{"formula": "Al12SrO19", "sg": "P63/mmc, no. 194", "xc": "hybrid DFT (HSE06)", "calculated electronic band gap [eV]": 6.5, "measured": "band gap = 7.6 eV (magnetoplumbite, approximate)"}
{"formula": "Zn4AlAsS4", "sg": "I-4", "xc": "hybrid DFT (HSE06)", "calculated electronic band gap [eV]": 2.9}